First-principles data

compound & system & functional & remark & result \\
\hline
gaseous SnH3(OSiMe3) & name: trihydrido(trimethylsiloxo)tin & G0W0@ωB97X-D3(BJ)//ωB97X-D3(BJ) & not checked against measurements & vertical ionization energy from occupied level 14 (counted from the HOMO, degenerate levels as one) 29.0 eV \\
gaseous ZnEt(NCO) & name: ethyl(isocyanato)zinc & G0W0@ωB97X-D3(BJ)//ωB97X-D3(BJ) & not checked against measurements & vertical ionization energy from occupied level 14 (counted from the HOMO, degenerate levels as one) 24.3 eV; vertical ionization energy from occupied level 15 (counted from the HOMO, degenerate levels as one) 28.1 eV; vertical ionization energy from occupied level 16 (counted from the HOMO, degenerate levels as one) 33.0 eV \\
gaseous TeMe(NiPr2) & name: (diisopropylamido)(methyl)tellurium & G0W0@ωB97X-D3(BJ)//ωB97X-D3(BJ) & not checked against measurements & vertical ionization energy from occupied level 14 (counted from the HOMO, degenerate levels as one) 16.2 eV; vertical ionization energy from occupied level 15 (counted from the HOMO, degenerate levels as one) 17.2 eV; vertical ionization energy from occupied level 16 (counted from the HOMO, degenerate levels as one) 19.3 eV; vertical ionization energy from occupied level 17 (counted from the HOMO, degenerate levels as one) 19.7 eV; vertical ionization energy from occupied level 18 (counted from the HOMO, degenerate levels as one) 22.2 eV; vertical ionization energy from occupied level 19 (counted from the HOMO, degenerate levels as one) 22.6 eV \\